Relaxed structures from a DFT study of a Si vacancy near the interface of HfO2/SiO2 on Si(110)

They can include metastable forms and reference structures, such as a clean host or a free molecule. Learned potentials proposed many of the starting structures, and made any amorphous part.

A periodic cell (H4Hf34O130Si121, charge -2), relaxed in r2SCAN:
289
Lattice="10.8885 0 0 0 11.549 0 -0.6497 0.8591 35.8661" pbc="T T T"
Si 2.402 5.832 0.207
Si 8.024 5.978 0.317
Si 1.179 7.889 0.349
Si 6.712 7.952 0.307
Si 2.55 9.846 0.283
Si 6.761 3.94 0.391
Si 7.91 10.018 0.368
Si 6.496 0.356 0.55
Si 2.593 2.112 0.5
Si 1.233 0.202 0.614
Si 8.105 2.026 0.565
Si 1.109 3.916 0.569
Si 3.924 5.934 2.127
Si 5.304 7.881 2.232
Si 5.354 4.036 2.319
Si 9.338 5.95 2.313
Si 10.728 7.889 2.32
Si 3.882 9.775 2.268
Si 9.332 9.83 2.301
Si 5.183 0.18 2.432
Si 3.923 2.149 2.419
Si 10.775 0.144 2.523
Si 9.434 2.068 2.47
Si 10.699 4.024 2.484
Si 2.59 5.95 4.17
Si 6.615 7.863 4.214
Si 7.999 9.778 4.248
Si 6.637 0.152 4.286
Si 2.541 2.12 4.327
Si 7.992 2.081 4.322
Si 6.657 4.031 4.283
Si 8.005 5.96 4.257
Si 1.185 7.858 4.259
Si 2.564 9.766 4.259
Si 1.234 0.153 4.41
Si 1.2 4.052 4.358
Si 5.281 0.161 6.203
Si 3.923 2.089 6.228
Si 5.29 4.011 6.205
Si 3.92 5.936 6.156
Si 9.345 5.946 6.198
Si 5.279 7.857 6.156
Si 10.73 7.856 6.204
Si 3.926 9.78 6.199
Si 9.356 9.781 6.191
Si 10.733 0.154 6.315
Si 9.364 2.082 6.259
Si 10.718 4.027 6.279
Si 2.574 5.924 8.126
Si 7.969 5.93 8.111
Si 1.227 7.866 8.114
Si 6.607 7.857 8.093
Si 2.569 9.797 8.146
Si 7.983 9.776 8.11
Si 6.626 11.712 8.132
Si 2.553 2.065 8.151
Si 8.031 2.065 8.213
Si 1.211 3.999 8.199
Si 6.63 3.976 8.15
Si 1.181 11.696 8.268
Si 9.438 5.933 9.944
Si -0.143 7.876 10.016
Si 5.235 7.866 10.016
Si 9.39 9.815 9.992
Si 5.241 11.721 10.043
Si 9.451 2.012 10.126
Si 3.809 2.061 10.136
Si -0.155 3.996 10.131
Si 5.257 3.958 10.081
Si 3.915 5.896 10.095
Si 3.875 9.803 10.128
Si -0.074 11.644 10.294
Si 6.869 3.967 11.819
Si 8.098 5.946 11.821
Si 6.781 7.865 11.772
Si 1.243 7.791 11.928
Si 8.072 9.847 11.928
Si 6.676 11.772 11.891
Si 2.246 1.992 11.994
Si 8.149 2.038 12.079
Si 2.548 5.872 12.051
Si 2.484 9.778 12.09
Si 1.034 3.986 12.188
Si 0.978 11.522 12.649
Si 5.403 4.054 13.549
Si 5.121 0.387 13.633
Si 3.822 2.325 13.621
Si 5.515 7.967 13.679
Si 9.7 9.989 13.671
Si 4.135 5.99 13.825
Si 9.294 5.958 13.822
Si -0.155 7.837 13.778
Si 4.157 9.811 13.757
Si 10.38 3.866 14.118
Si 9.226 1.633 14.224
O 1.474 0.456 14.292
H 5.811 0.649 14.898
H 8.273 6.151 14.897
O 6.562 8.34 14.907
O 8.861 9.686 15.145
O 3.315 2.778 15.18
O 5.681 3.924 15.23
O 0.768 7.796 15.201
O 3.577 5.486 15.342
O 3.938 9.487 15.391
O 8.062 1.6 15.473
O 0.255 4.183 15.621
Si 7.438 9.323 15.83
Si 1.362 11.674 15.845
Si 4.158 4.025 15.854
O 0.51 10.299 15.997
O 6.81 10.785 16.175
Si 0.851 8.792 16.45
Si 7.52 0.626 16.635
O 2.779 11.421 16.628
O 0.649 1.216 16.797
Si 3.42 9.949 16.82
Si -0.069 4.468 17.148
O 2.286 8.836 17.216
O 7.404 8.538 17.267
O 9.5 5.401 17.384
O 4.108 3.929 17.462
O 6.407 1.389 17.572
O -0.226 8.39 17.586
O 8.734 11.745 17.653
O 1.153 5.224 17.937
O 10.492 3.139 18.02
O 4.469 9.987 18.072
Si 0.562 1.868 18.247
O 7.089 5.91 18.589
Si 8.681 5.773 18.694
O 1.978 2.286 18.966
Hf 6.893 7.976 19.036
Si 6.47 1.821 19.12
Si 10.462 8.121 19.136
O 9.008 7.351 19.161
O 7.276 3.185 19.328
Hf 3.615 3.744 19.326
O -0.027 0.933 19.494
Si 1.289 5.643 19.513
Hf 9.113 11.191 19.465
O 4.808 7.956 19.61
Si 4.21 9.518 19.61
O 4.972 2.086 19.785
O 2.871 5.66 19.819
O 0.654 7.118 19.779
O 7.676 9.662 19.836
O 7.242 0.657 20.001
O 10.339 9.492 19.992
O 8.985 4.998 20.087
O 2.71 9.802 20.108
O 0.589 4.528 20.445
O 5.013 4.786 20.498
Hf 6.993 4.572 20.708
O 5.179 10.175 20.733
Hf 1.613 1.456 21.009
O 6.7 6.734 20.973
O 2.955 2.979 21.134
Hf 4.496 6.662 21.341
O 9.033 11.335 21.52
Hf 6.89 10.775 21.556
O 3.177 12.043 21.748
Hf 4.576 2.129 21.944
Hf 10.106 4.717 21.9
O 3.092 7.98 21.994
O 0.722 11.208 21.962
O 6.384 3.083 22.054
O 9.565 7.432 22.063
Hf 2.493 10.01 22.105
Hf 9.992 9.442 22.191
O 8.074 5.042 22.529
O 7.81 9.221 22.543
O 9.456 2.902 22.64
O 5.657 12.038 22.61
O 1.016 2.153 22.792
O 3.419 5.605 22.774
Hf 7.73 7.146 22.761
O 0.946 8.795 22.922
O 0.534 5.567 23.002
O 5.61 7.437 23.071
Hf 10.139 0.894 23.192
Hf 1.8 7.003 23.428
O 3.748 2.91 23.71
Hf 7.593 2.942 23.717
O 3.794 10.044 23.735
O 8.251 1.017 23.899
O 9.784 10.504 23.865
O 5.976 4.716 24.428
Hf 4.01 4.843 24.5
Hf 4.885 8.513 24.587
O 6.302 10.151 24.599
Hf 4.983 11.703 24.55
Hf 1.901 2.304 24.708
O 8.331 6.785 24.733
O 6.052 1.908 24.778
O 3.331 7.155 24.823
O 0.188 1.151 24.991
O 3.136 0.788 25.239
O 2.071 4.288 25.251
O 0.681 6.832 25.359
Hf 8.292 10.57 25.381
O 7.963 3.554 25.624
Hf 7.153 5.482 25.98
O 5.863 7.11 25.983
O 9.75 9.268 26.007
Hf 9.796 7.38 26.103
O 8.871 12.049 26.484
O 3.886 5.431 26.629
O 4.509 9.26 26.581
O 5.281 11.83 26.621
Hf 6.455 2.377 26.716
Hf 1.747 5.686 26.779
O 1.597 2.061 26.869
O 7.374 9.83 27.036
Hf -0.103 12.078 27.032
O 4.405 2.582 27.177
O 8.581 6.164 27.31
Hf 3.259 0.813 27.39
O 6.227 4.31 27.375
Hf 4.452 7.358 27.436
O 1.736 10.852 27.366
O 0.141 4.684 27.555
O 2.439 7.561 27.596
Hf 5.736 10.217 27.893
O -0.139 7.44 27.981
Hf 1.111 9.055 28.258
Hf 4.4 4.197 28.407
O 6.819 1.706 28.512
O -0.431 1.767 28.471
O 2.459 4.564 28.457
O -0.505 10.467 28.482
Hf 1.035 3.056 28.689
O 5.355 8.517 28.922
Hf 9.766 5.693 28.961
O 4.894 6.078 29.01
O 4.298 11.451 28.998
O 2.624 1.837 29.252
O 8.022 11.321 29.613
O 8.251 4.633 29.711
Si 9.482 10.653 29.827
Si 7.303 1.187 29.95
O 0.191 4.356 30.119
O 1.71 8.97 30.075
O 4.664 3.305 30.31
O 9.147 9.192 30.333
Hf 4.094 1.147 30.584
O 8.34 2.204 30.633
O 9.733 6.764 30.627
Hf 5.342 7.226 30.625
O 6.024 0.928 30.897
O -0.517 11.49 30.877
O 7.208 7.528 31.049
Si 8.166 3.76 31.063
Si 8.768 7.907 31.213
O 3.972 8.407 31.353
Si 2.377 8.49 31.493
O 0.405 2.317 31.613
Si 0.048 3.906 31.691
Si 5.174 4.051 31.717
O 4.807 5.6 31.695
O 6.777 3.919 31.863
O 1.787 7.041 31.909
Si -0.243 0.906 32.131
O 9.386 4.106 32.096
O 3.287 11.774 32.117
O 1.11 4.653 32.648
O 1.985 9.516 32.664
O 4.425 3.106 32.826
O 8.994 8.33 32.757
O 9.28 1.131 32.958
Si 2.273 11.032 33.148
O 0.855 11.795 33.093
Si 1.282 6.191 33.185
O -0.2 6.602 33.645
Si 9.576 7.668 34.097
Si 8.967 1.139 34.542
Si 4.363 3.046 34.467
O 2.261 6.401 34.474
O 2.733 10.945 34.707
O 2.818 3.046 34.945
O 8.412 6.882 34.892
O 8.172 11.316 34.908
O 5.052 1.675 35.005
O 8.156 2.483 34.96
O 5.127 4.395 34.967
O -0.614 8.814 35
H 5.166 8.78 34.975
O -0.501 1.212 35.266
H -0.478 4.605 35.287

A periodic cell (H4Hf34O130Si121, charge +2), relaxed in r2SCAN:
289
Lattice="10.8885 0 0 0 11.549 0 -0.6497 0.8591 35.8661" pbc="T T T"
Si 2.372 5.863 0.197
Si 8 6.02 0.315
Si 1.154 7.926 0.342
Si 6.686 7.995 0.32
Si 2.533 9.875 0.279
Si 6.744 3.979 0.389
Si 7.875 10.059 0.387
Si 2.56 2.151 0.51
Si 1.222 0.229 0.648
Si 6.473 0.405 0.575
Si 8.09 2.065 0.569
Si 1.074 3.955 0.582
Si 3.9 5.979 2.125
Si 5.278 7.927 2.244
Si 5.327 4.08 2.311
Si 9.311 6.001 2.322
Si 10.703 7.937 2.324
Si 3.86 9.823 2.277
Si 9.311 9.882 2.328
Si 3.895 2.195 2.436
Si 5.154 0.227 2.458
Si 9.419 2.11 2.482
Si 10.672 4.072 2.502
Si 10.76 0.187 2.579
Si 2.573 6.006 4.165
Si 6.588 7.921 4.226
Si 6.601 0.205 4.313
Si 7.962 2.126 4.32
Si 2.517 2.171 4.349
Si 6.628 4.08 4.264
Si 7.972 6.012 4.26
Si 1.17 7.917 4.253
Si 2.547 9.818 4.266
Si 7.969 9.837 4.273
Si 1.185 4.109 4.366
Si 1.222 0.203 4.478
Si 5.245 0.215 6.237
Si 9.345 2.136 6.25
Si 5.253 4.068 6.169
Si 3.889 6.002 6.156
Si 9.342 6.018 6.176
Si 5.259 7.921 6.175
Si 10.712 7.923 6.186
Si 3.888 9.838 6.216
Si 9.335 9.841 6.217
Si 3.886 2.143 6.254
Si 10.688 4.08 6.275
Si 10.704 0.207 6.396
Si 6.664 4.082 8.039
Si 2.513 5.987 8.108
Si 7.991 6.005 8.09
Si 1.152 7.922 8.125
Si 6.618 7.933 8.094
Si 7.981 9.865 8.148
Si 6.605 0.227 8.159
Si 2.506 2.135 8.188
Si 8.007 2.128 8.184
Si 1.157 4.062 8.203
Si 2.517 9.834 8.164
Si 1.164 0.208 8.398
Si 5.305 4.061 9.911
Si 3.923 2.17 10.042
Si 3.875 5.957 10.04
Si 9.358 5.961 9.994
Si 5.211 7.887 9.986
Si 10.635 7.927 10.015
Si 3.858 9.844 10.098
Si 9.287 9.876 10.133
Si 5.229 11.756 10.075
Si 9.347 2.119 10.161
Si -0.171 4.044 10.163
Si -0.176 11.742 10.474
Si 6.677 4.015 11.798
Si 6.643 7.839 11.803
Si 7.992 5.94 11.867
Si 1.124 7.909 11.896
Si 7.936 2.074 12.037
Si 2.523 6.065 12.01
Si 7.885 9.828 12.033
Si 6.478 11.783 12.045
Si 2.987 2.821 12.09
Si 2.557 9.69 12.06
Si 1.072 4.18 12.184
Si -0.161 11.703 13.12
Si 4.907 3.95 13.234
Si 9.206 5.924 13.844
Si -0.14 7.693 13.816
Si 5.44 7.832 13.752
Si 9.497 9.657 13.777
Si 4.91 11.873 13.842
Si 2.878 1.533 13.942
Si 3.946 5.962 13.871
Si 4.084 9.717 13.852
Si 9.235 1.878 14.004
Si 10.475 3.969 14.132
O 1.437 0.548 14.298
O 5.128 3.428 14.809
O 6.495 8.29 14.908
H 8.27 6.102 14.988
H 5.505 0.76 15.109
O 2.769 2.543 15.242
O 3.316 5.246 15.243
O 0.747 7.698 15.229
O 8.355 1.363 15.308
O 8.835 9.428 15.273
O 3.865 9.305 15.439
O 0.256 4.197 15.622
Si 3.805 3.742 15.753
O 0.542 10.213 15.813
Si 7.341 9.24 15.922
Si 1.334 11.602 15.933
O 6.849 10.789 16.007
Si 0.798 8.734 16.467
O 2.807 11.351 16.531
Si 7.674 0.541 16.577
O 0.575 1.101 16.833
Si 3.396 9.86 16.876
Si -0.102 4.454 17.175
O 4.001 3.714 17.322
O 9.455 5.366 17.347
O 7.222 8.519 17.331
O 2.205 8.825 17.26
O 6.613 1.419 17.449
O -0.303 8.437 17.578
O 8.835 11.571 17.568
O 10.455 3.081 17.948
O 1.127 5.206 17.901
O 4.444 9.961 18.081
Si 0.528 1.836 18.285
O 7.073 5.901 18.559
Si 8.657 5.75 18.687
O 1.96 2.242 18.921
Si 6.535 1.8 19.05
O 9.008 7.321 19.136
Hf 6.859 7.922 19.177
Si 10.453 8.094 19.15
O 7.318 3.17 19.284
Hf 3.666 3.685 19.301
O -0.063 0.908 19.504
Si 1.3 5.599 19.495
Hf 9.11 11.122 19.478
O 4.784 7.93 19.627
O 5.021 2.043 19.672
O 2.884 5.585 19.74
O 0.684 7.094 19.707
Si 4.223 9.501 19.656
O 7.717 9.612 19.849
O 7.269 0.603 19.908
O 10.369 9.462 20
O 8.986 4.972 20.062
O 2.73 9.817 20.127
O 0.578 4.495 20.409
O 5.032 4.759 20.448
Hf 7.002 4.525 20.707
O 5.248 10.153 20.71
Hf 1.619 1.408 21.03
O 6.714 6.702 20.966
O 2.994 2.933 21.054
Hf 4.495 6.629 21.398
O 9.034 11.309 21.505
Hf 6.925 10.77 21.603
O 3.189 12.02 21.769
Hf 10.111 4.69 21.899
Hf 4.587 2.108 21.964
O 6.399 3.047 22.026
O 3.087 7.952 21.981
O 0.726 11.182 21.963
O 9.572 7.405 22.052
Hf 2.494 9.98 22.149
Hf 10.004 9.418 22.217
O 8.081 5.021 22.509
O 7.814 9.188 22.539
O 9.469 2.89 22.645
O 5.667 12.018 22.605
O 1.036 2.142 22.773
O 3.427 5.562 22.765
Hf 7.752 7.11 22.794
O 0.952 8.767 22.945
O 0.552 5.529 22.983
O 5.621 7.402 23.062
Hf 10.143 0.886 23.215
Hf 1.797 6.968 23.453
O 3.766 2.889 23.678
Hf 7.593 2.927 23.732
O 3.806 10.009 23.742
O 8.245 0.999 23.866
O 9.78 10.489 23.864
O 6.001 4.687 24.421
Hf 4.037 4.84 24.523
Hf 4.916 8.487 24.612
O 6.32 10.126 24.589
Hf 4.995 11.683 24.568
Hf 1.915 2.29 24.72
O 8.355 6.758 24.736
O 6.061 1.886 24.779
O 3.364 7.103 24.805
O 0.197 1.15 24.987
O 3.149 0.777 25.236
O 2.102 4.271 25.251
O 0.701 6.807 25.354
Hf 8.3 10.534 25.418
O 7.98 3.527 25.627
Hf 7.175 5.45 26.005
O 5.879 7.08 25.981
O 9.765 9.245 26.011
Hf 9.82 7.357 26.122
O 8.881 12.039 26.478
O 3.908 5.41 26.639
O 4.532 9.234 26.579
O 5.295 11.804 26.623
Hf 6.47 2.343 26.732
Hf 1.767 5.668 26.798
O 1.604 2.046 26.868
Hf -0.094 12.068 27.049
O 7.383 9.805 27.058
O 4.422 2.561 27.18
O 8.598 6.144 27.319
Hf 3.264 0.798 27.4
O 6.247 4.279 27.384
O 1.747 10.839 27.366
Hf 4.47 7.335 27.453
O 0.156 4.672 27.568
O 2.458 7.544 27.599
Hf 5.741 10.199 27.913
O -0.118 7.425 27.99
Hf 1.128 9.047 28.272
Hf 4.417 4.173 28.42
O 6.824 1.672 28.527
O -0.418 1.753 28.486
O 2.478 4.548 28.464
O -0.484 10.468 28.499
Hf 1.045 3.047 28.695
O 5.347 8.505 28.936
Hf 9.778 5.675 28.98
O 4.917 6.055 29.022
O 4.303 11.432 29.002
O 2.638 1.825 29.249
O 8.037 11.3 29.642
O 8.261 4.616 29.724
Si 9.502 10.644 29.847
Si 7.31 1.165 29.97
O 0.206 4.339 30.137
O 1.734 8.976 30.09
O 4.668 3.286 30.329
O 9.193 9.172 30.338
Hf 4.101 1.13 30.583
Hf 5.351 7.218 30.636
O 8.344 2.186 30.656
O 9.745 6.741 30.654
O 6.026 0.909 30.913
O -0.507 11.479 30.915
Si 8.169 3.745 31.076
O 7.218 7.527 31.05
Si 8.778 7.896 31.209
O 3.985 8.397 31.387
Si 2.392 8.499 31.509
O 0.421 2.314 31.658
Si 0.05 3.901 31.709
Si 5.181 4.047 31.722
O 4.812 5.594 31.71
O 6.78 3.904 31.882
O 1.778 7.059 31.935
O 9.387 4.094 32.115
O 3.276 11.8 32.142
Si -0.236 0.905 32.157
O 1.092 4.665 32.684
O 1.998 9.524 32.69
O 8.99 8.331 32.761
O 4.419 3.125 32.852
O 9.289 1.143 32.995
Si 1.275 6.202 33.194
Si 2.269 11.044 33.157
O 0.841 11.796 33.157
O -0.188 6.628 33.718
Si 9.567 7.693 34.101
Si 4.338 3.082 34.474
O 2.258 6.408 34.502
Si 8.943 1.162 34.558
O 2.732 10.964 34.734
O 8.403 6.917 34.923
O 8.132 11.348 34.938
O 8.131 2.511 34.979
O 2.797 3.093 34.981
O 5.101 4.429 34.993
H 5.116 8.835 35.009
O 10.234 8.853 35.026
O 5.012 1.716 35.058
H -0.541 4.63 35.329
O -0.567 1.226 35.366

A periodic cell (H4Hf34O130Si121, charge +1, net moment 1 μB), relaxed in r2SCAN:
289
Lattice="10.8885 0 0 0 11.549 0 -0.6497 0.8591 35.8661" pbc="T T T"
Si 2.314 5.86 0.203
Si 7.943 6.015 0.298
Si 1.096 7.926 0.345
Si 6.612 7.984 0.306
Si 2.483 9.872 0.28
Si 6.68 3.974 0.375
Si 7.805 10.048 0.364
Si 2.498 2.148 0.489
Si 8.025 2.052 0.547
Si 1.157 0.223 0.631
Si 6.402 0.395 0.558
Si 1.007 3.952 0.568
Si 3.825 5.973 2.125
Si 5.207 7.917 2.235
Si 5.257 4.073 2.297
Si 9.237 5.998 2.313
Si 10.63 7.934 2.314
Si 3.787 9.819 2.286
Si 9.234 9.878 2.301
Si 5.081 0.223 2.443
Si 3.816 2.194 2.43
Si 9.341 2.103 2.463
Si 10.598 4.061 2.486
Si 10.691 0.18 2.552
Si 2.479 5.997 4.153
Si 6.504 7.918 4.221
Si 7.889 9.831 4.243
Si 6.517 0.204 4.301
Si 7.882 2.122 4.301
Si 2.434 2.167 4.35
Si 6.545 4.079 4.256
Si 7.896 6.006 4.255
Si 1.082 7.915 4.25
Si 2.464 9.812 4.273
Si 1.091 4.104 4.36
Si 1.13 0.202 4.458
Si 3.785 5.996 6.138
Si 5.153 0.215 6.22
Si 9.249 2.137 6.234
Si 5.158 4.069 6.157
Si 9.245 6.024 6.19
Si 5.152 7.905 6.156
Si 10.628 7.92 6.187
Si 3.795 9.84 6.236
Si 9.238 9.837 6.189
Si 3.789 2.145 6.273
Si 10.596 4.079 6.273
Si 10.612 0.206 6.362
Si 6.559 4.096 8.028
Si 6.492 0.226 8.146
Si 2.436 5.979 8.106
Si 7.888 6.022 8.107
Si 1.079 7.924 8.125
Si 6.448 7.926 8.106
Si 7.823 9.826 8.072
Si 2.42 2.124 8.229
Si 7.887 2.144 8.152
Si 1.079 4.064 8.196
Si 2.426 9.848 8.192
Si 1.043 0.202 8.355
Si 5.236 4.066 9.927
Si 9.3 5.972 9.998
Si 10.576 7.935 10.02
Si 5.02 7.95 10.009
Si 9.137 9.82 10.005
Si 9.26 2.144 10.079
Si 3.842 2.188 10.112
Si 3.787 5.96 10.053
Si 5.117 11.755 10.067
Si 10.664 4.045 10.161
Si 3.631 9.921 10.233
Si 10.488 11.707 10.289
Si 6.672 3.987 11.78
Si 6.502 7.818 11.783
Si 7.918 5.947 11.861
Si 1.077 7.959 11.913
Si 7.775 9.766 11.918
Si 7.974 2.045 12.021
Si 2.436 6.103 12.013
Si 6.486 11.792 11.957
Si 2.993 2.839 12.219
Si 1.058 4.179 12.184
Si 2.15 10.02 12.25
Si -0.054 11.37 12.698
Si 4.935 4.062 13.244
Si 9.395 9.561 13.61
Si 5.304 7.998 13.731
Si 5.018 0.403 13.777
Si 9.14 5.831 13.842
Si 3.933 6.07 13.849
Si -0.232 7.615 13.786
Si 3.958 9.884 13.812
Si 9.421 1.701 13.909
Si 10.474 3.896 14.112
Si 3.053 1.651 14.163
O 1.897 0.588 14.65
O 5.279 3.637 14.832
O 6.381 8.4 14.901
H 5.772 0.631 15.012
H 8.198 6.006 14.984
O 8.525 1.21 15.233
O 0.661 7.697 15.195
O 8.782 9.484 15.151
O 3.42 5.416 15.302
O 2.976 2.733 15.401
O 3.828 9.649 15.444
O 0.253 4.176 15.607
Si 3.991 3.951 15.818
O 0.654 10.233 15.831
Si 7.337 9.253 15.892
Si 1.456 11.611 16.113
O 6.891 10.791 16.159
Si 0.844 8.727 16.422
Si 7.806 0.532 16.566
O 0.575 1.135 16.883
Si 3.4 9.823 16.972
O 2.711 11.289 17.083
Si -0.055 4.461 17.16
O 2.285 8.648 17.173
O 7.307 8.445 17.273
O 6.789 1.494 17.423
O 4.231 3.925 17.389
O 9.523 5.4 17.358
O -0.243 8.485 17.577
O 8.954 11.579 17.586
O 1.193 5.194 17.886
O 10.488 3.123 17.993
O 4.551 9.777 18.095
Si 0.572 1.881 18.313
O 7.141 5.885 18.592
Si 8.73 5.76 18.702
O 2.017 2.303 18.929
Si 6.639 1.821 19.029
O 9.065 7.339 19.138
Hf 6.923 7.924 19.129
Si 10.517 8.107 19.132
O 7.427 3.177 19.325
Hf 3.743 3.71 19.302
Si 1.36 5.596 19.478
Hf 9.197 11.129 19.478
O 0.005 0.957 19.556
O 5.115 2.061 19.648
O 0.733 7.087 19.687
O 4.855 7.859 19.683
Si 4.283 9.421 19.677
O 2.94 5.585 19.751
O 7.772 9.617 19.818
O 7.339 0.601 19.89
O 10.432 9.461 20.012
O 9.064 5 20.087
O 2.787 9.757 20.124
O 0.647 4.501 20.417
O 5.096 4.754 20.499
Hf 7.077 4.536 20.723
O 5.294 10.108 20.725
Hf 1.691 1.427 21.025
O 6.795 6.703 20.983
O 3.073 2.928 21.07
Hf 4.578 6.617 21.427
O 9.093 11.307 21.513
Hf 6.982 10.757 21.567
O 3.257 12.008 21.743
Hf 4.666 2.097 21.948
Hf 10.184 4.68 21.903
O 6.471 3.04 22.04
O 3.162 7.942 22.014
O 0.792 11.18 21.97
O 9.646 7.411 22.075
Hf 2.556 9.978 22.138
Hf 10.068 9.416 22.217
O 8.154 5.015 22.53
O 7.866 9.19 22.528
O 9.531 2.877 22.649
O 5.735 12 22.597
O 1.097 2.137 22.779
O 3.471 5.555 22.793
Hf 7.819 7.114 22.788
O 1.018 8.77 22.947
O 0.61 5.528 22.999
O 5.688 7.388 23.088
Hf 10.201 0.876 23.202
Hf 1.857 6.97 23.459
O 3.826 2.863 23.683
Hf 7.662 2.917 23.736
O 3.863 10.014 23.74
O 8.311 0.994 23.885
O 9.833 10.48 23.871
O 6.044 4.68 24.425
Hf 4.078 4.805 24.525
Hf 4.959 8.485 24.61
O 6.368 10.123 24.603
Hf 5.046 11.678 24.561
Hf 1.963 2.272 24.718
O 8.393 6.763 24.747
O 6.118 1.876 24.779
O 3.402 7.119 24.83
O 0.243 1.135 24.987
O 3.194 0.759 25.242
O 2.139 4.251 25.254
O 0.734 6.801 25.367
Hf 8.348 10.535 25.411
O 8.023 3.523 25.638
Hf 7.209 5.451 25.999
O 5.917 7.077 25.993
O 9.818 9.249 26.025
Hf 9.854 7.357 26.128
O 8.913 12.036 26.487
O 3.938 5.402 26.638
O 4.568 9.234 26.579
O 5.337 11.801 26.626
Hf 6.508 2.341 26.728
Hf 1.799 5.656 26.793
O 1.64 2.035 26.871
Hf -0.058 12.061 27.046
O 7.425 9.795 27.057
O 4.449 2.556 27.169
O 8.629 6.139 27.322
Hf 3.301 0.786 27.397
O 6.276 4.277 27.379
Hf 4.492 7.334 27.443
O 1.775 10.832 27.371
O 0.185 4.668 27.57
O 2.479 7.536 27.605
Hf 5.784 10.194 27.909
O -0.101 7.42 28.005
Hf 1.146 9.04 28.269
Hf 4.448 4.167 28.409
O -0.39 1.747 28.484
O 6.831 1.683 28.536
O 2.507 4.538 28.465
O -0.465 10.464 28.501
Hf 1.072 3.041 28.691
O 5.363 8.504 28.937
Hf 9.798 5.667 28.98
O 4.936 6.052 29.015
O 4.333 11.426 29.005
O 2.656 1.81 29.254
O 8.038 11.299 29.629
O 8.271 4.616 29.723
Si 9.504 10.637 29.835
Si 7.315 1.164 29.973
O 0.217 4.321 30.14
O 1.734 8.972 30.092
O 4.68 3.274 30.319
O 9.176 9.164 30.317
Hf 4.109 1.118 30.588
Hf 5.349 7.212 30.629
O 8.35 2.185 30.655
O 9.753 6.738 30.653
O 6.037 0.904 30.924
O -0.517 11.468 30.915
O 7.219 7.504 31.039
Si 8.167 3.744 31.073
Si 8.776 7.889 31.196
O 3.978 8.382 31.389
Si 2.386 8.492 31.512
O 0.405 2.302 31.68
Si 0.044 3.89 31.713
Si 5.175 4.038 31.715
O 4.808 5.585 31.701
O 6.776 3.896 31.879
O 1.759 7.057 31.941
O 9.381 4.095 32.115
O 3.263 11.797 32.148
Si -0.259 0.892 32.161
O 1.077 4.664 32.69
O 8.972 8.335 32.745
O 1.995 9.518 32.692
O 4.391 3.117 32.832
O 9.251 1.12 32.979
Si 1.242 6.205 33.198
Si 2.252 11.04 33.162
O 0.818 11.779 33.159
O -0.228 6.623 33.708
Si 9.526 7.689 34.092
Si 8.88 1.145 34.538
Si 4.283 3.077 34.456
O 2.215 6.417 34.509
O 2.701 10.958 34.743
O 8.35 6.922 34.904
O 8.054 11.338 34.906
O 4.95 1.707 35.034
O 8.071 2.497 34.956
O 2.741 3.091 34.96
O 5.045 4.424 34.972
H 5.048 8.813 34.991
O 10.188 8.851 35.015
O -0.63 1.197 35.345
H -0.601 4.629 35.308
